Formula	Space group	Method	Result
Sc4PSe3	Cmmm	GGA-PBEsol	shear modulus 53 GPa; Young's modulus 134 GPa
YNb2Al4	I4/mmm	r2SCAN meta-GGA	volume 18.5 Å³/atom
calcium trisulfide	Aea2	r2SCAN+rVV10	formation energy -1.15 eV/atom
Pr3CuN3	P4/mmm	r2SCAN+rVV10	formation energy -1.30 eV/atom